| Crystal | Space group | System | Method | Remark | Result |
|---|---|---|---|---|---|
| the reaction SiH3CH3* → CH3* + SiH3* on Si-terminated tetragonal MoSi2(112) precovered with 9.7 CO per nm² | - | 1.24 nm² cell | RPBE//rev-vdW-DF2 | the layer has a lower arrangement that the search missed; the barrier may be too high, as the path starts above the reactants' lowest state; the surface itself rearranges; counts from the reactant's rearranged layer; the top may be too high, as its layer is in a higher form than the reactant's; may include a further rebuilding of the surface; only an estimate, as no saddle converged | Ea,app (from the gas-phase reactant) 3.20 eV |
| amorphous In-Zn oxide (In:Zn = 2:1) | - | O atom (bonded to 4 In; 3.54 Å from the defect) at an O vacancy (charge +2; the missing O was bonded to 2 In and 2 Zn; nearest metals Zn at 2.1 Å, In at 2.4 Å, Zn at 2.5 Å, In at 2.7 Å and In at 3.2 Å) | r²SCAN | not checked against measurements; a learned potential made the glass; without the cell's charged background, about 0.2 eV higher per unit of positive charge; with the core hole its sign may differ | initial-state O 1s core-level shift (CLS) from the mean O binding energy in the defect-free film 0.25 eV; initial-state chemical shift of the O 1s XPS binding energy from the same atom's defect-free value 0.04 eV |
| (0001) surface of β-Si3N4 covered with NH2 (6.0 nm⁻²) and NH (6.0 nm⁻²) | - | reaction B-N-H* + Ti(NMe2)4 → B-N-Ti(NMe2)3* + HNMe2 (next cycle's ligand exchange; following N-H* + BCl3 → N-BCl2* + HCl and then N-BCl2* + NH3 → N-BCl(NH2)* + HCl and then N-BCl(NH2)* + NH3 → N-B(NH2)2* + HCl; the grafted B is bonded to one NH of the surface), slab area 1.50 nm² per cell | r2SCAN+rVV10 | - | change in outward dipole moment per cell from the pre-reaction to the post-reaction surface (any gaseous product removed) 0.00 e Å |
| gaseous Mo(CO)3 | - | name: tricarbonylmolybdenum | binary-encounter-Bethe (BEB) theory on G0W0 levels//ωB97X-D3(BJ) | not checked against measurements | electron-impact ionization rate constant (Maxwellian EEDF, Te = 2 eV) 9.6e-16 m³/s; electron-impact ionization rate constant (Maxwellian EEDF, Te = 3 eV) 5.4e-15 m³/s; electron-impact ionization rate constant (Maxwellian EEDF, Te = 5 eV) 2.7e-14 m³/s; electron-impact ionization rate constant (Maxwellian EEDF, Te = 10 eV) 1.2e-13 m³/s |
| reaction Cu(hfac)(vtms)* → Cu(vtms)* + hfac* on Al/Cu-terminated θ-CuAl2(101) | - | hfac: hexafluoroacetylacetonate, vtms: vinyltrimethylsilane, SiC5H12 | r2SCAN+rVV10//rev-vdW-DF2 | this method puts whole depositions too far uphill; the surface itself rearranges | reaction energy with each species adsorbed separately -1.11 eV |
| polar orthorhombic (Pca21) HfO2 with Ca on 3.12% of the cation sites, compensating vacancies on 1.56% of the O sites and uncompensated vacancies on 3.12% of the O sites | - | stress-free, one quasi-random Hf31CaO61 cell, uniform polarization reversal with oxygen crossing the cation planes, through Pbcm | DFT-LDA | the same calculation in r2SCAN+rVV10 missed its lab check; real films switch at far lower fields | intrinsic Ec from the steepest slope of the path (forward) 18.4 MV/cm; backward intrinsic coercive field (maximum-slope estimate from the switching path) 17.1 MV/cm |
| gas-phase protolysis Cu(P(CH3)3)Cp + HI → Cu(P(CH3)3)I + CpH | - | - | PW6B95-D3(BJ)//ωB97X-D3(BJ) | the same calculation in ωB97M-V missed its lab check on transition metals' reaction enthalpies | ΔH of reaction at 298 K -74.9 kJ/mol |
| SiCl2I2* → SiClI2* + Cl* on the Sc/Si-terminated ScSi(010) surface (lattice constants c < a < b) | - | - | harmonic transition-state theory on optB88-vdW//rev-vdW-DF2 | the same calculation in rev-vdW-DF2 missed its lab check on barriers; a lower path, on which other bonds change too, may exist; it probably has a faster way to split; only an estimate, as no saddle converged; a reactant or product has no intact minimum | log10(k_rev/s⁻¹) at 300 °C, per site at unit coverages -23.2 |
| *CH4 → *CH3 + *H on the Si/Ti-terminated Ti5Si3(0001) facet | - | - | rev-vdW-DF2 | the program warned about an electronic state | C-H bond length in the transition state (breaking bond) 1.51 Å; rigid-slab imaginary frequency at the first-order saddle point, given as a positive number 1068 cm^-1; ZPE correction to the forward barrier -0.13 eV |
| interstitial H in amorphous In-Al-Zn-O with an In:Al:Zn atomic ratio of 3:1:2 | - | mean over sites, EF = E_CBM, vs. ½H2 | HSE06 (relaxed in HSE06) | a learned potential made the glass; not checked against measurements | charged-state formation energy (q = +1) -0.68 eV; q = -1 formation energy (hydride-only data for q = -1) 1.06 eV |
| uncovered (110) face of tantalum | - | P atom (bonded to 4 Ta of the surface) of reacted PH3 (split into P (on Ta) and 3 × H (on Ta)), at a coverage of 0.81/nm² | PBEsol ΔSCF on r2SCAN+rVV10 geometries | its lab check passed, but had no case like this; other products may be lower | P 2p3/2 binding energy (referenced to the Fermi level, calibrated to one measured line) 127.83 eV |
| thermal ALD of HfSi on Si-terminated HfSi(210) (axes b < c < a) from HfCpCl3, then SiHCl3, then H2 | - | doses: 10 Pa for 2 s then 100 Pa for 10 s then 100 Pa for 10 s, with 5 s purges | a mean-field microkinetic model on rev-vdW-DF2 (worse than guessing on published processes) | this model missed its lab check; the model has no sink for the precursor's carbon, so any that stays limits growth; some by-products' volatility is assumed; no growth of HfSi, with solid HfC favoured; that may be false, as this functional puts deposition too far uphill | net Hf loading per cycle at T = 100 °C 0.00 atoms/nm²; net Si loading per cycle at T = 100 °C 0.0064 atoms/nm²; net Hf loading per cycle at T = 300 °C 0.00 atoms/nm²; net Si loading per cycle at T = 300 °C 0.00 atoms/nm²; net Hf loading per cycle at T = 400 °C 0.00 atoms/nm²; net Si loading per cycle at T = 400 °C 0.00 atoms/nm² |
| amorphous phase of MgAl2O4 | - | one Ar atom, at the minimum-energy site of one simulation cell, centre 2.15 Å from the closest atom of the guest-free glass, closest contact Ar···O = 2.59 Å | r2SCAN+rVV10 | not checked against measurements; a learned potential made the glass; bonds of the glass change | ΔE_sol (free gas → dissolved state, negative if exothermic) 1.97 eV; ZPE correction to the solution energy 0.04 eV |
| 3-atom Ta cluster on θ-TaN(0001) terminated by one monolayer of NH in the next N positions | - | putative global minimum, including any reaction with the surface | RPBE | the same calculation in r2SCAN+rVV10 missed its lab check; it reacts with the surface, and a lower structure may well be missing; an idealized termination | energy per atom to break the cluster up completely into isolated adatoms on the surface 0.21 eV; formation energy per atom relative to the bulk metal -0.48 eV |
| antipolar orthorhombic (Pbca) ZrO2 with Ba on 6.25% of the cation sites and compensating vacancies on 3.12% of the O sites | - | clamped to the polar phase's (001) plane at 0% biaxial strain, in its own lowest orientation, one quasi-random Zr30Ba2O62 cell | GGA-PBEsol | not checked against measurements | energy above the polar Pca2_1 film -18.5 meV per formula unit |
| Ge–O bond cleavage in Ge(OH)F2-OGe(OH)3 (a cluster model of GeO2) by HF2⁻ in aqueous solution | - | 3 added explicit waters, c(etchant) = 1 mol/L, along the associative path | PBE0-D3(BJ)/SMD//B3LYP-D4 | this method missed its lab check; no saddle was found, so a constrained structure stands in for it | free energy of the Ge–O bond-forming transition state TS1 relative to the isolated reactants at 25 °C 6.1 kJ/mol |
| aq. H2O2 oxidation of Si(GeH3)(OH)2-GeH3 (Si-Ge bond, SiGe cluster model) | - | +1 explicit H2O, [etchant] = 1 M, multi-step oxidation mechanism | ωB97M-V/C-PCM//B3LYP-D4 | this method missed its lab check; ωB97M-V's barriers for Ge and SiGe are far above those from measured etch rates | ΔG‡(25 °C, largest rise from reactants or any earlier minimum) 106.5 kJ/mol; per-bond log10 TST rate (rate in s⁻¹) for 1 M etchant at T = 25 °C -5.9 |
| amorphous Ga2O3 | - | O atom (bonded to 3 Ga; 3.97 Å from the defect) (the higher in coupling of 2 such) at an O vacancy holding one H (charge -1; as H on metal; the missing O was bonded to 3 Ga; nearest metals Ga at 1.7 Å, Ga at 1.9 Å, Ga at 2.1 Å, Ga at 3.1 Å and Ga at 3.3 Å) | r²SCAN | such values missed their lab check; a learned potential made the glass; metals trap two of the electrons; includes a lasting rearrangement of the glass | ¹⁷O NMR quadrupolar coupling parameter C_Q 5.78 MHz; asymmetry parameter of the nuclear quadrupole interaction 0.11 |
| (101) surface of α-cristobalite SiO2 with 4.9 Q³ silanols/nm² | - | band of the free N-H stretch of hydrogen-bonded NH2 bonded to Mo (one mode per cell) at the reacting site after the step O-MoOCl3* + NH3 → O-MoOCl2(NH2)* + HCl (earlier: MoOCl4 binds at O-H and loses Cl as HCl), supercell cross-section 1.6 nm² | r2SCAN+rVV10 | not checked against measurements; the product may have lower forms | IR intensity per cell from the dynamic dipole normal to the surface 24 km/mol |
| zirconium monocarbide (ZrC) | Fm-3m | K replacing Zr | r²SCAN | not checked against measurements | dissolution energy of K with elemental bulk K and Zr as reference states 9.71 eV |
| aqueous conversion of [Fe(C5H8NO4)(OH)(H2O)3]⁺ (octahedral, sextet, ligand bound by 1 amine N and 1 carboxyl O, protonated at carboxyl O) to [Fe(C5H8NO4)(OH)(H2O)3]⁺ (octahedral, sextet, ligand bound by 2 carboxyl O, protonated at amine N) | - | ligand, in any protonation state: L-glutamate | PBE0-D3(BJ)/SMD//B3LYP-D4 with no outer waters | not checked against measurements | ΔG°(25 °C) 3.2 kJ/mol |
| gaseous SnH2Et2 | - | name: diethyldihydridotin | binary-encounter-Bethe (BEB) theory on G0W0 levels//ωB97X-D3(BJ) | not checked against measurements | electron energy at the peak of the ionisation cross section 66 eV |
| diffusion of the pair of substitutional Ti and a vacancy on Al sites along the Σ3 (112)[1-10] symmetric tilt grain boundary in L12 Al3Sc | - | - | GGA-PBEsol | not checked against measurements; not relaxed in its magnetic state | minimum migration barrier over directions, relative to the bulk value 1.06 eV; migration barrier in the easiest direction minus the bulk's, plus the segregation energy -0.35 eV |
| Rh | Fm-3m | randomly placed Zn atoms on Rh sites, 12.0 per 100 lattice sites | GGA-PBEsol | - | density ρ 12.2 g/cm³; volume dilatation referred to a perfect lattice of as many sites (uncertain by no less than 0.5 percentage points) -0.1 % |
| uncovered (110) face of tungsten | - | N atom (bonded to H and 2 C, and to W of the surface) of intact adsorbed HNMe2, at a coverage of 0.88/nm² | r2SCAN+rVV10 | - | d(N–H) 1.02 Å; d(N–C) 1.48 Å; N(adsorbate)-W(surface) bond distance 2.31 Å; height above the topmost non-hydrogen atom of the adsorbate-free surface 2.4 Å |
| amorphous In-Ga oxide (In:Ga = 1:2) | - | O atom (bonded to 2 In and 1 Ga; to 2 In and 2 Ga without the defect; 2.48 Å from the defect) at an O vacancy holding two H (charge +2; as one H on metal and a hydroxyl; the missing O was bonded to 2 Ga; nearest metals Ga at 1.8 Å, Ga at 2.0 Å, Ga at 2.7 Å, In at 3.3 Å and In at 3.5 Å) | r²SCAN | not checked against measurements; a learned potential made the glass; without the cell's charged background, about 0.2 eV higher per unit of positive charge; with the core hole its sign may differ | initial-state O 1s core-level shift (CLS) from the mean O binding energy in the defect-free film -0.22 eV; initial-state chemical shift of the O 1s XPS binding energy from the same atom's defect-free value -0.18 eV |
| TiN(111)/orthorhombic Hf0.5Zr0.5O2/TiN(111) stack | - | Zr atom (bonded to 1 H at 2.05 Å and 6 O at 2.13 to 2.40 Å; bonded to the added H; 2.5 Å into the orthorhombic Hf0.5Zr0.5O2 from the electrode's outer plane that the polarization points towards) at interstitial H (1.8 Å into the orthorhombic Hf0.5Zr0.5O2 from the electrode's outer plane that the polarization points towards) in a stack | r2SCAN ΔSCF | atoms' shifts narrowly missed their lab check; one small model of the interface; the stack's own moments are left out; without the defect, a final state screened by an electron from the metal, up to 1 eV under the poorly screened one; a final state screened by an electron from the metal, up to 1 eV under the poorly screened one | XPS binding-energy shift of Zr 3d from the same atom's defect-free value 0.39 eV |
| TiN(001)–amorphous Al2O3–TiN(001) junction with O added at an areal density of 5.2 nm⁻² | - | Ti atom (bonded to 5 N at 2.05 to 2.16 Å; 2.2 Å from the defect's centre; 4.3 Å into the electrode from the electrode's other outer plane) at an N vacancy (4.3 Å into the electrode from the electrode's outer plane) in a stack | r²SCAN | one small model of the interface; the stack has a lower, rebuilt form | ground-state atoms-in-molecules (AIM) charge on Ti 1.54 e |
| loss of CH3 from adsorbed Ti(CH3)Cl3, giving TiCl3* and CH3*, on Al-terminated Al3Ti(110) already carrying 7.1 CH3 per nm² | - | cell cross-section 1.4 nm^2 | RPBE//rev-vdW-DF2 | the layer has a lower arrangement that the search missed; the saddle has no imaginary mode on a rigid slab; the program warned about an electronic state; the search may have missed a lower arrangement of the layer; the layer is metastable; a lower path may have been missed | Ea,app (from the gas-phase reactant) 2.28 eV |
| hafnium disilicide (HfSi2) | Cmcm | unsupported (001) film with a thickness of 1.09 nm, made, 6-layer slab at 300 K, current in the [100] direction | r²SCAN | not checked against measurements | G_ball/W 4.90 G₀/nm; ballistic conductance normalised to cross-sectional area 0.348 ×10¹⁵ S/m²; ballistic G/A as a fraction of the bulk value 0.952; (σ/τ)/(σ/τ)_bulk at equal constant τ 0.849 |
| gas-phase ligand-exchange intermediate (reactants Rh(CH3)2Cl + Al(CH3)3, products Rh(CH3)3 + Al(CH3)2Cl) | - | singlet, with both the reactant and the product bonds | ωB97X-D3(BJ) | - | rhodium–chlorine distance for the bond that the reaction cleaves 2.60 Å; MBO(Rh–Cl) for the bond broken during the reaction 0.35; aluminum–carbon distance for the bond that the reaction cleaves 2.31 Å; MBO(Al–C) for the bond broken during the reaction 0.30; Rh–C distance (bond formed in the reaction) 2.05 Å; Rh-C Mayer bond order (bond formed by the reaction) 0.89 |
| MgZn3Se4 | P-43m | Zr on Zn's site, an ordered alloy | DD-RSH-CAM | - | zero-phonon energy for hole capture at a centre of charge +1 1.72 eV; relaxation energy E_rel (hole capture, initial charge +1) 0.40 eV; ⟨ħω⟩ (h⁺ capture, initial q = +1) 27 meV; lower bound to the Huang-Rhys S factor for hole capture at a centre in charge state +1 14.8; crossing-point barrier for nonradiative multiphonon hole capture by the center in charge state +1 1.08 eV; vertical emission energy for radiative hole capture by the +1 state 1.32 eV |